[r2SCAN] amorphous ternary oxide containing gallium and zinc in a mole ratio of 2 to 1, O atom (bonded to 3 Ga; 3.24 Å from the defect) at an O vacancy holding one H (charge -1; as H on metal; the missing O was bonded to 2 Ga and 2 Zn; nearest metals Ga at 1.6 Å, Ga at 2.1 Å, Zn at 2.4 Å, Zn at 3.3 Å and Zn at 3.4 Å) (remark: not checked against measurements; a learned potential made the glass; metals trap two of the electrons; includes a lasting rearrangement of the glass; without the cell's charged background, about 0.2 eV higher per unit of positive charge; with the core hole its sign may differ): initial-state O 1s binding-energy shift (relative to its element's mean in the defect-free film) = 0.47 eV, initial-state O 1s binding-energy shift (relative to the same atom without the defect) = 0.01 eV
[r2SCAN] amorphous In-Ga-Zn oxide (In:Ga:Zn = 2:1:3), O atom (bonded to 1 Ga and 3 Zn; 2.81 Å from the defect) at interstitial H (charge +1; as a hydroxyl; nearest metals Ga at 2.4 Å, Zn at 2.6 Å, Zn at 2.7 Å, In at 2.7 Å and Ga at 3.0 Å) (remark: not checked against measurements; a learned potential made the glass; without the cell's charged background, about 0.2 eV higher per unit of positive charge; with the core hole its sign may differ): initial-state O 1s binding-energy shift (relative to its element's mean in the defect-free film) = 0.40 eV, initial-state O 1s binding-energy shift (relative to the same atom without the defect) = 0.26 eV
[r2SCAN] low-density amorphous structure of InGaZnO4 at 4.75 grams per cubic centimetre, O atom (bonded to 1 In and 2 Ga; 3.70 Å from the defect) at an O vacancy (charge +2; the missing O was bonded to 2 In and 1 Ga; nearest metals Ga at 2.1 Å, In at 2.3 Å, In at 3.2 Å, In at 3.2 Å and Zn at 4.0 Å) (remark: not checked against measurements; a learned potential made the glass; includes a lasting rearrangement of the glass; without the cell's charged background, about 0.2 eV higher per unit of positive charge; with the core hole its sign may differ): initial-state O 1s binding-energy shift (relative to its element's mean in the defect-free film) = 0.17 eV, initial-state O 1s binding-energy shift (relative to the same atom without the defect) = -0.48 eV
[r2SCAN] amorphous ternary oxide containing indium and gallium in a mole ratio of 2 to 1, O atom (bonded to 2 In and 1 Ga; 3.81 Å from the defect) at an O vacancy holding one H (charge +1; as H on metal; the missing O was bonded to 2 In and 1 Ga; nearest metals In at 1.9 Å, Ga at 2.0 Å, In at 2.5 Å, In at 3.4 Å and In at 3.4 Å) (remark: not checked against measurements; a learned potential made the glass; without the cell's charged background, about 0.2 eV higher per unit of positive charge; with the core hole its sign may differ): initial-state O 1s binding-energy shift (relative to its element's mean in the defect-free film) = 0.03 eV, initial-state O 1s binding-energy shift (relative to the same atom without the defect) = -0.03 eV
[r2SCAN] amorphous ternary oxide containing indium and gallium in a mole ratio of 3 to 1, O atom (bonded to 3 In and 1 Ga; to 4 In without the defect; 2.54 Å from the defect) at interstitial H (charge -1; as H on metal; nearest metals In at 1.8 Å, In at 1.9 Å, Ga at 2.8 Å, In at 3.1 Å and In at 3.4 Å) (remark: not checked against measurements; a learned potential made the glass; usually not the lowest form at this charge; without the cell's charged background, about 0.2 eV higher per unit of positive charge; with the core hole its sign may differ): initial-state O 1s binding-energy shift (relative to its element's mean in the defect-free film) = -0.17 eV, initial-state O 1s binding-energy shift (relative to the same atom without the defect) = -0.55 eV
[r2SCAN] amorphous ternary oxide containing indium and zinc in a mole ratio of 2 to 1, O atom (bonded to 3 In and 1 Zn; 3.97 Å from the defect) at an O vacancy holding one H (charge +1; as H on metal; the missing O was bonded to 3 In and 1 Zn; nearest metals In at 1.9 Å, In at 2.3 Å, In at 2.3 Å, Zn at 2.7 Å and In at 3.3 Å) (remark: not checked against measurements; a learned potential made the glass; without the cell's charged background, about 0.2 eV higher per unit of positive charge; with the core hole its sign may differ): initial-state O 1s binding-energy shift (relative to its element's mean in the defect-free film) = 0.04 eV, initial-state O 1s binding-energy shift (relative to the same atom without the defect) = 0.14 eV
[r2SCAN] amorphous In-Ga-Zn oxide (In:Ga:Zn = 3:2:1), O atom (bonded to 2 In and 2 Ga; 2.64 Å from the defect) at an O vacancy holding one H (charge +1; as H on metal; the missing O was bonded to 1 In, 1 Ga and 1 Zn; nearest metals Ga at 1.8 Å, Zn at 1.9 Å, In at 2.3 Å, Ga at 3.2 Å and Ga at 3.5 Å) (remark: not checked against measurements; a learned potential made the glass; without the cell's charged background, about 0.2 eV higher per unit of positive charge; with the core hole its sign may differ): initial-state O 1s binding-energy shift (relative to its element's mean in the defect-free film) = 0.01 eV, initial-state O 1s binding-energy shift (relative to the same atom without the defect) = 0.02 eV
[r2SCAN] amorphous In-Ga-Zn oxide (In:Ga:Zn = 1:3:6), O atom (bonded to 1 Ga and 2 Zn; 3.99 Å from the defect) at interstitial H (charge +1; as a hydroxyl; nearest metals Zn at 2.4 Å, Zn at 2.4 Å, Zn at 2.6 Å, Ga at 2.8 Å and Zn at 2.8 Å) (remark: not checked against measurements; a learned potential made the glass; includes a lasting rearrangement of the glass; without the cell's charged background, about 0.2 eV higher per unit of positive charge; with the core hole its sign may differ): initial-state O 1s binding-energy shift (relative to its element's mean in the defect-free film) = -0.15 eV, initial-state O 1s binding-energy shift (relative to the same atom without the defect) = 0.11 eV